Simulation summary

| crystal | case | theory | remark | result |
|---|---|---|---|---|
| the transition state of the gas-phase silylation IrH(CO)4 + SiH4 → Ir(SiH3)(CO)4 + H2 | singlet path | ωB97X-D3(BJ) | - | breaking iridium–hydrogen bond distance 1.73 angstrom; Mayer bond index of the breaking Ir···H bond 0.48; breaking hydrogen–silicon bond distance 1.67 angstrom; Mayer bond index of the breaking H···Si bond 0.59; forming Ir–Si bond length 2.59 angstrom; Mayer bond order of the forming Ir-Si bond 0.50 |
| free-standing HfO2 slab (parent phase: tetragonal P42/nmc, orientation: (110), cation layers: 6) | indexed on a 3.6 × 3.6 × 5.2 Å cell, at +3% biaxial strain, bare, held to its symmetry | r²SCAN+rVV10 | not checked against measurements; keeps its phase only while its symmetry is held | specific surface energy (mean of both faces, relative to the equally strained crystal) 2.5 J/m^2; energy difference ΔE relative to the undeformed monoclinic (P21/c) bulk crystal 912.0 meV per cation; excess energy over the most stable geometry identified for the same slab 249 meV per cation; unsigned vacuum potential jump ΔV_vac between opposite faces 0.00 eV |
| bilayer of a-HfO2 on top of a-InGa3Zn2O8 | Ga atom (bonded to 3 O at 1.82 to 1.87 Å and 1 N at 1.97 Å; bonded to the added N; 6.7 Å into the amorphous InGa3Zn2O8 from the interface) at an O vacancy with added N (charge +1; 6.7 Å into the amorphous InGa3Zn2O8 from the interface) in a stack | HSE06 ΔSCF | atoms' shifts narrowly missed their lab check; one small model of the interface; includes a wider rearrangement of the stack | defect-induced shift in the Ga 2p binding energy of the same atom 0.14 eV |
| amorphous In-Ga oxide (In:Ga = 3:1) | O atom (bonded to 2 In and 1 Ga; 3.76 Å from the defect) at an O vacancy (charge +2; the missing O was bonded to 3 In; nearest metals In at 2.3 Å, In at 2.5 Å, In at 2.6 Å, In at 2.6 Å and Ga at 3.5 Å) | DFT (r2SCAN) | such values missed their lab check; a learned potential made the glass | ¹⁷O C_Q -3.65 MHz; EFG asymmetry parameter η 0.50 |
| a Ge dangling bond (backed by three Ge) with added F near the interface of HfO2 on Ge(001) | 0.6 Å into the Ge from interface 2, the lower (001) face of Ge against HfO2 | hybrid DFT (HSE06) | one site in one model; the site was built around H, so may be tight; a lower structure may be missing; the passivant also bonds to other atoms; not checked against measurements | energy of the passivation reaction with respect to free F2 molecules, for a Fermi level at the center of the Ge bandgap (negative values exothermic) -3.69 eV; HF passivation energy E_pass with 1/2 H2 evolved (EF = Ev + Eg/2 of Ge, exothermic if negative) -0.79 eV |
| oxygen vacancy near the Al2O3/GaN(0001) interface | 4.7 Å into the amorphous Al2O3 from interface 2, the N face, (000-1), of GaN against Al2O3, at a site bonded to 3 Al | hybrid DFT (HSE06) | one site in one model; this method missed its lab check | +1/0 CTL relative to the GaN VBM 2.92 eV; E_CBM(GaN) − ε(+1/0) 0.29 eV; +1/0 CTL referenced to the VBM of amorphous Al2O3 3.86 eV; depth of the (+1/0) defect level below the conduction band edge of amorphous Al2O3 1.57 eV |
| Si(111) with a full monolayer of CH3 in on-top sites | O atom (bonded to 2 Si of the surface) of reacted H2O2 (split into H2O (with no bond to the surface) and O (on Si)), coverage 0.87 per nm² | r²SCAN ΔSCF on r²SCAN+rVV10 geometries | other products may be lower | EB(O 1s) (adsorbate-free surface E_vac = 0, calibrated to one experimental line) 534.84 eV |
| free-standing ZrO2 slab (parent phase: tetragonal P42/nmc, orientation: (110), cation layers: 6) | indexed on a 3.6 × 3.6 × 5.2 Å cell, at +1.5% biaxial strain, bare, held to its symmetry | LDA on r²SCAN+rVV10 geometries | not checked against measurements; keeps its phase only while its symmetry is held | specific surface energy (mean of both faces, relative to the equally strained crystal) 2.2 J/m^2; energy difference ΔE relative to the undeformed monoclinic (P21/c) bulk crystal 735.3 meV per cation; unsigned vacuum potential jump ΔV_vac between opposite faces 0.00 eV |
| reduced-density amorphous InGaZnO4 (ρ = 5.24 g cm⁻³) | O atom (bonded to 2 In and 1 Ga; 2.94 Å from the defect) at an O vacancy holding one H (charge +1; as H on metal; the missing O was bonded to 1 In, 1 Ga and 1 Zn; nearest metals In at 2.1 Å, Zn at 2.4 Å, Ga at 3.3 Å, In at 3.5 Å and Zn at 3.7 Å) | DFT (r2SCAN) | not checked against measurements; a learned potential made the glass; includes a lasting rearrangement of the glass; without the cell's charged background, about 0.2 eV higher per unit of positive charge; with the core hole its sign may differ | initial-state O 1s core-level shift (CLS) from the mean O binding energy in the defect-free film 0.25 eV; initial-state O 1s core-level shift (CLS) from the same atom's binding energy in the pristine structure -0.09 eV |
| the reaction SiHN(C(CH3)(NCH3))(CH3)* → Me-amd* + SiH* on Ir(111) | Me-amd: N,N'-dimethylacetamidinate | optB88-vdW//rev-vdW-DF2 | not checked against measurements | reaction energy with each species adsorbed separately -0.28 eV |
| [BaCl(OH)(H2O)7] dissolved in water | distorted tricapped trigonal prismatic, singlet | ωB97M-V/SMD//B3LYP-D4 with no outer waters | - | WBO(Ba–Cl) 0.08; Ba–O(H2O) WBI 0.04 |
| non-polar orthorhombic Pbcn polymorph of HfO2 with 3.12 cat.% Si and uncompensated vacancies on 1.56% of O sites | stress-free, one quasi-random Hf31SiO63 cell | r²SCAN+rVV10 | - | effective coordination number of silicon 3.0; mean Si bond length 1.761 angstrom; effective coordination number of hafnium 5.8; mean Hf bond length 2.077 angstrom; effective coordination number of oxygen 2.8; mean O bond length 2.065 angstrom |
| V_O with added Cl near the a-SiO2/a-InGaZnO4 interface (model 2) | 2.3 Å into the amorphous InGaZnO4 from interface 1 | HISS | one site in one model; the defect moves or rebonds away from this site; an unsure charge correction; a lower structure may be missing; not checked against measurements | E_bind of Cl (isolated-atom reference, positive = stable against loss of the atom), EF at the amorphous InGaZnO4 VBM -1.56 eV; energy released on binding a free Cl atom, with the Fermi level at mid-gap of amorphous InGaZnO4 0.22 eV; binding energy Eb referenced to an isolated Cl atom, positive for a bound state, for the Fermi level at the conduction band minimum of amorphous InGaZnO4 2.00 eV |
| pair of neutral Cr and Hf atoms in vacuum | lowest electronic state found, spin-unrestricted | scalar-relativistic r²SCAN | - | number of excess majority-spin electrons at a distance of 1.3 Å 0.00; number of excess majority-spin electrons at a distance of 1.4 Å 0.00; number of excess majority-spin electrons at a distance of 1.5 Å 2; number of excess majority-spin electrons at a distance of 1.6 Å 2 |
| NHNH* on F-precovered Rh(111), 11.9 F nm⁻² | 1.01 nm² cell | RPBE//rev-vdW-DF2 | the same calculation in rev-vdW-DF2 missed its lab check on clean surfaces | adsorption energy ΔE_ads (exothermic negative) -1.50 eV; adsorption energy penalty vs. the clean surface (positive = weaker binding) -0.42 eV |
| gaseous GaCl(NMe3) | name: chloro(trimethylamine)gallium | binary-encounter-Bethe (BEB) theory on Hartree-Fock orbitals with an ωB97M-V threshold | not checked against measurements | 10 eV total electron ionisation (EI) cross-section 0.405 Å²; 12 eV total electron ionisation (EI) cross-section 1.11 Å²; 15 eV total electron ionisation (EI) cross-section 2.78 Å²; 20 eV total electron ionisation (EI) cross-section 6.40 Å²; 30 eV total electron ionisation (EI) cross-section 11.6 Å²; 50 eV total electron ionisation (EI) cross-section 15.9 Å² |